Calculated properties

According to r2SCAN+rVV10, the reaction Si-CH3 + H2S → Si-SH + CH4 of one molecule with one Si-CH3 bond in porous organosilicate glass (SiCOH) with a CH3:Si ratio of 2:3 (Si₂₇C₁₈O₄₅H₅₄ model) (search over bonds of this kind, lowest result) (remark: this method missed its lab check on reaction energies; the glass is a bond-switching model) has a reaction energy (from the free gas and the empty glass, with the by-product removed to the gas, negative if favourable) of -0.74 eV.

According to r2SCAN, Znᵢ migration in TiTaN₂ (I4₁/amd) (ordered phase of the alloy) has a Bader charge of Zn (in the lowest state) of 0.86 e, a magnetic moment of Zn (in the lowest state) of 0 μB, a relaxation volume (in the lowest state) of 20.7 Å³, a shortest Zn-N distance (in the lowest state) of 1.87 Å, a shortest Zn-Ti distance (in the lowest state) of 2.26 Å and a shortest Zn-Ta distance (in the lowest state) of 2.42 Å.

According to PBEsol, Ca/Si co-doped zinc-blende Al₀.₆₇Sc₀.₃₃N (2.08% Ca and 2.08% Si, as fractions of cation sites) (unstressed, disorder represented by a single Al₃₀Sc₁₆SiCaN₄₈ quasirandom cell) (remark: not checked against measurements) has an energy relative to the wurtzite phase of 106.0 meV per formula unit.

At the r2SCAN+rVV10 level, a gain peak (mostly the Si-H stretch of SiH bonded to Ge and two Si) in the infrared difference spectrum (after less before, reacting groups only, field normal to the surface, 20 cm-1 line width) of the step GeH4(g) → GeH3* + H* (at two bonded surface atoms (bare Ge and bare Ge)) on otherwise H-terminated Si(110) (computational cell 1.3 nm² in area) (remark: the product may have lower forms) shows a harmonic wavenumber of 2150 cm-1.

At the HSE06 on r2SCAN geometries level, an O atom (bonded to 4 In; 3.77 Å from the defect) at interstitial H (charge -1; as a hydroxyl; nearest metals In at 2.5 Å, In at 2.6 Å, Ga at 2.6 Å, In at 2.6 Å and In at 2.8 Å) in amorphous In-Ga-Zn-O (In:Ga:Zn = 3:2:1) (remark: such values missed their lab check; a learned potential made the glass; it may ionize in a larger cell; metals trap two of the electrons, and in HSE06 such forms are almost never as stable as charge +1) shows a quadrupole coupling C_Q of ¹⁷O of 1.94 MHz.

According to PBEsol on rescaled r2SCAN geometries, S trapped at a vacancy of Ta in TaN (P-62m) (the lowest of the inequivalent Ta sites, S next to 1 Ta and 3 N, including the vacancy's formation, S taken from S2 gas, removed Ta referred to the pure element) (remark: not checked against measurements) has a solution energy (without zero-point energy) of 4.16 eV and a solution energy (with zero-point energy from r2SCAN) of 4.19 eV.

According to r2SCAN+rVV10, Re_3 cluster adsorbed on Co(0001) (lowest-lying isomer found, unreacted with the support) (remark: this method missed its lab check) has a binding energy per atom against isolated adatoms (positive if bound) of 1.29 eV, an energy to detach one atom as an isolated adatom of 2.27 eV, an energy per atom relative to the bulk metal of 2.36 eV and a binding energy per atom against free atoms (positive if bound) of 5.60 eV.

According to HSE06, Mn replacing Ga in gallium antimonide-I (most stable geometry for each charge state) (remark: not checked against measurements) has a change in formation energy at a hydrostatic volume change of -1.5% (charge -1, Fermi level at the valence band top) of 26 meV, a change in formation energy at a hydrostatic volume change of +1.5% (charge -1, Fermi level at the valence band top) of -26 meV, a change in formation energy at -2% biaxial strain in the (001) plane (charge -1, Fermi level at the valence band top) of -52 meV, a change in formation energy at +2% biaxial strain in the (001) plane (charge -1, Fermi level at the valence band top) of -190 meV, a change in formation energy at -1% strain under uniaxial stress along [110] (charge -1, Fermi level at the valence band top) of -52 meV and a change in formation energy at +1% strain under uniaxial stress along [110] (charge -1, Fermi level at the valence band top) of -45 meV.

According to r2SCAN-D4//ωB97X-D3(BJ), the gas-phase dissociative ionization e⁻ + BMe3(SMe2) → BMe2(SMe2)⁺ + CH3 + 2 e⁻ (remark: not checked against measurements) has a thermochemical threshold energy at 0 K of 8.41 eV.

At the B3LYP-D4/C-PCM level, the seventh transition state in the aqueous cleavage of the Si-N bond of Si(NH2)2-NH in the ring Si(NH2)2NH(SiH2NH)3 (a cluster model of silicon nitride) by water (helped by H3PO4) (3 further explicit waters, etchant at 1 mol/L, associative path; at this point: H transfer) shows a Si-N distance (bond to the leaving group) of 1.959 Å and a magnitude of the imaginary frequency of 946 cm-1.

According to transition-state theory on rev-vdW-DF2 on r2SCAN+rVV10 geometries, one N2 molecule in CaMgSi₂O₆ in the amorphous state (remark: not checked against measurements; a learned potential made the glass; uncertain by an order of magnitude or more; a real film may be far more permeable; in some cells a lower path may be missing) has a log10 of the permeability in mol/(m s Pa) (dilute gas, 25 °C, median over 5 cells) of -52.0, a log10 of the permeability in mol/(m s Pa) (dilute gas, 200 °C, median over 5 cells) of -38.5, a log10 of the permeability in mol/(m s Pa) (dilute gas, 400 °C, median over 5 cells) of -31.5 and a log10 of the permeability in mol/(m s Pa) (dilute gas, 900 °C, median over 5 cells) of -24.4.

At the transition-state theory with Eckart tunneling on PW6B95-D3(BJ)//ωB97X-D3(BJ) level, the gas-phase oxygen transfer NbCp(CO)3 + N2O → NbOCp(CO)3 + N2 (remark: the same calculation in ωB97M-V missed its lab check on rates; overstated, as the saddle lies below the reactants; a far lower saddle may exist) shows a log10 of the rate constant in cm³ molecule⁻¹ s⁻¹ (100 °C, high-pressure limit) of -11.9, a log10 of the rate constant in cm³ molecule⁻¹ s⁻¹ (200 °C, high-pressure limit) of -12.2, a log10 of the rate constant in cm³ molecule⁻¹ s⁻¹ (300 °C, high-pressure limit) of -12.3 and a log10 of the rate constant in cm³ molecule⁻¹ s⁻¹ (400 °C, high-pressure limit) of -12.4.